Computed values

Compound  System  Functional  Central Zn atomic charge (IAO) [e]  Leaving-oxygen IAO charge [e]
second transition state in the aqueous cleavage of the Zn-O bond of Zn(OH)(H2O)2-OIn(OH)2(H2O) (a cluster model of an oxide of In, Ga, Zn or Sn, such as IGZO or ITO) by HF2⁻  3 further explicit waters, etchant at 1 mol/L, a path on which the metal first binds the new group; at this point: Zn-O breaks  ωB97M-V/SMD//B3LYP-D4  1.57  -0.95